| Formula | Symmetry | Functional | Remark | Hole effective mass (harmonic mean over directions) [m_0] |
|---|---|---|---|---|
| In2Ge2O7 | Fd-3m | GLLB-SC | doubtful | 1.901 |